According to HSE12s, A15 Nb3Si has a density of states within about 0.4 eV of the Fermi level of 0.909 states/eV per atom.
At the optB86b-vdW level, Ta at the Yb position in C14 YbOs2 (1 in 12) shows a density of states within about 0.4 eV of the Fermi level of 0.952 states/eV per atom.
According to DFT (LDA), the (100) surface of Li2TlMnBr6 in P-1 (5.2 Å film) (remark: doubtful: it includes the strain energy of another functional's geometry) has a surface energy of 0.24 J/m².
At the SG4 level, CdHgAsBr in Pmma, orthorhombic shows a calculated smallest direct gap of 1.076 eV.
According to r2SCAN+D3(BJ), InSe in C2/m, monoclinic has a volume of 29.7 Å³ per atom.
According to DFT (LDA), the (100) surface of IrCo7Ni2 in C2/m (12.5 Å film) (remark: doubtful: it includes the strain energy of another functional's geometry) has a surface energy of 3.56 J/m².
According to PET-OMat-S (machine-learned potential), neutral antisite Nb on the Pt sublattice (site 2 of 4) in Zr2NbPt9 in P4/mmm, tetragonal (24-atom cell, from the pure elements) has a formation energy of 1.77 eV.
According to r2SCAN+SOC, the (010) face of HfNb3C2N2 in Cm, monoclinic (4.6 Å film) (remark: doubtful: it includes the strain energy of another functional's geometry) has a surface energy of 3.01 J/m².